DFT results

AuAgPt4(0001) surface [P3m1] by RPBE (remark: on the PtAg3 side of (0001), nearest to Pt) -> energy of CH4's fragments side by side in RPBE 0.68 eV
IrNbTa(001) surface [Cmmm] by RPBE (remark: on the Nb6Ir5 side of (001), C next to Nb, H to Nb and Ta) -> energy of CH4's fragments side by side in RPBE -0.84 eV